DFT results

formula & symmetry & system & functional & remark & result & experiment \\
\hline
Ca$_3$InN$_3$ (0 0 1) & Cmcm & 12.5 Å film & GGA-PBEsol & - & IP 3.57 eV & - \\
ordered CsRbTe$_{0.5}$S$_{0.5}$Se$_2$ & Cm & - & HSE06 hybrid DFT & - & cell volume per atom 38.4 A^3/atom & - \\
ordered Cs$_{0.4}$Li$_{0.6}$Br & C2/m & S atom occupying a Br lattice site (SBr) (4-fold site), 1 in 15 & DFT-LDA & doubtful: it includes the strain energy of another functional's geometry & substitution energy 3.06 eV & - \\
ordered Mg$_{0.5}$Zn$_{0.125}$Hg$_{0.375}$F & R$\bar{3}$m & - & PET-MAD-S 1.6 (machine-learned potential) & - & cell volume per atom 17.2 A^3/atom & - \\
Y$_2$SnN & P6$_3$/mmc & - & PET-OMat-S (machine-learned potential) & - & frequency of the lowest Γ-point optical mode (negative values denote imaginary frequencies) 53.84 cm⁻¹ & - \\
NiAs-type barium oxide (11$\bar{2}$0) & - & 11.2 Å film & r²SCAN+rVV10 & - & IP 2.10 eV & BaO (Fm-3m): ionisation energy = 5 eV (photoemission threshold) \\
Ta2NbMo8 & C2/m & (001) surface, 20.5 Å film & r2SCAN meta-GGA & - & surface energy γ 3.47 J/m2 & - \\
ScPO$_3$ & R3m & - & r2SCAN meta-GGA & - & bulk modulus 95 GPa & - \\
SrCa3Zn8 & Cm & neutral Zn vacancy (site 2 of 4), 36-atom cell & r2SCAN meta-GGA & - & average nearest-neighbor outward relaxation at the defect site 0.041 Å; largest host-atom relaxation distance 0.074 Å & - \\
Mn5ZnGa4 & P4/mmm & - & r2SCAN meta-GGA & - & spin polarization P close to the Fermi level -32.44 %; largest on-site spin moment 3.346 Bohr magnetons & - \\
MnGaSn & I4/mmm & (001) surface, 18.3 Å film & GGA-PBEsol & - & mean nearest-neighbour (NN) spacing 2.634 Å; geometric slab thickness excluding atomic radii 16.62 Å; minimum distance between any two atoms 2.522 Å & - \\
ordered Cd$_{0.25}$Hg$_{0.25}$Zn$_{0.5}$S & I$\bar{4}$ & neutral Hg monovacancy (VHg), 32-atom cell, from the pure elements & HSE06 hybrid DFT & doubtful: it includes the strain energy of another functional's geometry & E$_f$ 3.62 eV & - \\
Al4P3N & Pm-3m & - & HSE06 hybrid DFT & doubtful: it includes the strain energy of another functional's geometry & formation energy from the elements -0.21 eV per atom & - \\
V$_2$Te$_3$ & C2/m & 2D form, 1 layer & BEEF-vdW & doubtful: it includes the strain energy of another functional's geometry & formation energy from the elements -0.24 eV per atom & - \\
Ta$_6$PdPt & Pm$\bar{3}$ & - & GGA-PBEsol & - & Hill-averaged shear modulus G$_H$ 98.69 GPa; Hill-averaged Young's modulus 259.7 GPa; maximum zone-centre vibrational frequency of the computational cell 246.9 cm⁻¹; mixing energy relative to Ta$_3$Pt and Ta$_3$Pd in the Pm$\bar{3}$n structure -2.637 meV per atom; Poisson's ratio (Voigt–Reuss–Hill average) 0.316; polycrystalline longitudinal sound velocity 4.642 km/s & - \\
Mg4NiCu2 & R-3m & (0001) surface, 21.0 Å film & HISS & - & computed E$_{gap}$ 0.00 eV & - \\